Computed values

| Compound | Symmetry | System | Functional | Remark | Result |
|---|---|---|---|---|---|
| ZrO2:(Sc,H) in the polar Pca2₁ phase, 3.12% cation-site Sc and 1.56% anion-site H | - | unstressed, one Zr31ScO63H SQS, +P to −P along the lowest unconstrained path located, 32 f.u. switched | DFT-LDA | not checked against measurements; its saddle is one of uniform reversal | ferroelectric switching barrier 36.3 meV per formula unit |
| molybdenum diffusion along the CSL heterointerface of Cu(111) and β-phase Si3N4(0001) | - | lattices matched 9:1 by surface cells, in-plane rotation 0°, Si3N4 lattice strained to fit by -0.3% and -0.3% | DFT (PBEsol) | the same calculation in r2SCAN missed its lab check; an idealized interface | sum of migration energy along [-101] and any defect formation energy 1.94 eV; sum of migration energy along [1-21] and any defect formation energy 1.94 eV; activation energy in the easiest direction minus the bulk value -0.23 eV; effective boundary activation energy with segregation, Q_gb + E_seg, minus the bulk activation energy (lowest-Q direction) -0.70 eV |
| gaseous SiH2(OtBu) | - | name: (tert-butoxo)dihydridosilicon | G0W0@ωB97X-D3(BJ)//ωB97X-D3(BJ) | not checked against measurements | binding energy of the occupied level numbered 13 from the HOMO, degenerate sets counted once 15.7 eV; binding energy of the occupied level numbered 14 from the HOMO, degenerate sets counted once 16.1 eV; binding energy of the occupied level numbered 15 from the HOMO, degenerate sets counted once 17.1 eV; binding energy of the occupied level numbered 16 from the HOMO, degenerate sets counted once 19.5 eV; binding energy of the occupied level numbered 17 from the HOMO, degenerate sets counted once 22.7 eV; binding energy of the occupied level numbered 18 from the HOMO, degenerate sets counted once 25.3 eV |
| gaseous TaCl4(Me-amd) | - | name: tetrachloro(N,N'-dimethylacetamidinato)tantalum | r2SCAN-D4//ωB97X-D3(BJ) | not checked against measurements | vertical ionization energy 8.46 eV; ionization energy (adiabatic) 7.99 eV; VEA 1.54 eV; adiabatic electron affinity 1.76 eV; vertical electron detachment energy of the anion 1.95 eV |
| WBr5 on the Si-terminated tetragonal WSi2(112) surface at an initial I coverage of 5.6 atoms/nm² | - | supercell area of 1.24 nm² | rev-vdW-DF2 | this method missed its lab check on clean surfaces; the surface itself rearranges; the layer has a lower arrangement that the search missed; may include a further rebuilding of the surface; it binds differently on the clean surface | shift in adsorption energy vs. the clean surface (positive if weaker) 2.82 eV |
| HfSiO4 | #141 | Hf-site Cd | DD-RSH-CAM | this charge state isn't settled | nearest-neighbour Cd–O distance, charge state -2 2.23 Å; displacement of Cd from the lattice site in charge state -2 0.00 Å |
| amorphous ZnSnO3 | - | reaction Zn-O + HF → Zn-F + H-O of one molecule with one Zn-O bond, at one 2.07 Å bond picked for a low transition state, with the attacked Zn bonded to 4 O, and the leaving O to 3 Zn and 1 Sn at angles of 97°, 111° and 125° to the bond | r2SCAN+rVV10 | this method missed its lab check on reaction energies; a learned potential made the glass; other bonds change too; the search is unsure in glasses with a metal; the molecule falls apart with no barrier; includes a lasting rearrangement of the glass | ΔE_rxn (vs. free molecule + empty glass, negative = favourable) -0.70 eV |
| ZrSiO4 | #141 | Si vacancy next to Si-site P, charge 0, spin 1/2, about Cs symmetry, nucleus: Si with 4 O at 1.62 to 1.64 Å, 4.32 Å from the atom with the most spin, mean of 2 alike | r2SCAN on HSE06 geometries | the isotropic part lacks core polarization | ²⁹Si Fermi contact term 0.74 MHz; b(²⁹Si) (A∥ = a + 2b) -0.13 MHz |
| CH3CH2CH2CH3 on Co/Si-terminated CoSi2(110) | - | - | rev-vdW-DF2 | - | d_max(C-C) within the adsorbate 1.53 Å |
| rhombohedral LaAlO3 | - | diffusion of interstitial As, path: the lowest for long-range travel, charge -1 | hybrid DFT (HSE06) | depends on the cell's size; not checked against measurements | diffusion barrier 1.06 eV |
| underdense amorphous InGaZnO4 of density 4.75 g/cm³ | - | O atom (bonded to 2 In, 1 Ga and 1 Zn; 3.48 Å from the defect) at interstitial H (charge +1; as a hydroxyl; nearest metals Ga at 2.4 Å, Zn at 2.6 Å, In at 2.7 Å, Ga at 3.2 Å and Zn at 3.3 Å) | HSE06 on r2SCAN geometries | such values missed their lab check; a learned potential made the glass; includes a lasting rearrangement of the glass | C_Q(¹⁷O) -2.39 MHz |
| fourth intermediate in the aqueous cleavage of the Si-N bond of Si(NH2)2(OH)-NHSiH3 (a cluster model of silicon nitride) by HF | - | 2 further explicit waters, etchant at 1 mol/L, associative path; at this point: adduct | ωB97M-V/SMD//B3LYP-D4 | - | Wiberg bond index (WBI) for the Si-N bond to the departing group 0.64; q_IAO(central Si) 1.81 e; leaving-nitrogen IAO charge -1.20 e; Wiberg bond index (WBI) for the new Si-F bond 0.47 |
| ScAl | #221 | Ag diffusion via vacancies, occupying the Al lattice site, associated with a missing Al atom | DFT (r2SCAN) | not checked against measurements | E_b(solute–vacancy), with E_b > 0 for attraction -0.02 eV |
| amorphous In-Ga-Zn-O (In:Ga:Zn = 1:2:1) | - | O atom (bonded to 1 In, 2 Ga and 1 Zn; 2.90 Å from the defect) at interstitial H (charge -1; as H on metal; nearest metals Ga at 1.5 Å, Ga at 2.6 Å, Ga at 2.8 Å, Ga at 3.4 Å and Zn at 3.4 Å) | LAK on r2SCAN geometries | such values missed their lab check; a learned potential made the glass; usually not the lowest form at this charge; includes a lasting rearrangement of the glass | C_Q(¹⁷O) 2.76 MHz |
| gaseous PdO(OH) | - | name: hydroxooxopalladium | G0W0@ωB97X-D3(BJ)//ωB97X-D3(BJ) | not checked against measurements | binding energy of the occupied level numbered 1 from the HOMO, degenerate sets counted once 10.4 eV; binding energy of the occupied level numbered 2 from the HOMO, degenerate sets counted once 10.4 eV; binding energy of the occupied level numbered 3 from the HOMO, degenerate sets counted once 11.1 eV; binding energy of the occupied level numbered 4 from the HOMO, degenerate sets counted once 11.3 eV; binding energy of the occupied level numbered 5 from the HOMO, degenerate sets counted once 11.7 eV; binding energy of the occupied level numbered 6 from the HOMO, degenerate sets counted once 12.5 eV |
| the reaction SiH2Cl2* → SiHCl2* + H* on Si-terminated PtSi(011) (axes b < a < c) precovered with 15.8 Si per nm² | - | 1.58 nm² cell | rev-vdW-DF2 | this method missed its lab check on clean surfaces' barriers; the search may have missed a lower arrangement of the layer | forward barrier E_a,fwd, referenced to the adsorbed reactant 0.65 eV; saddle-point energy with respect to the gaseous reactant 0.22 eV |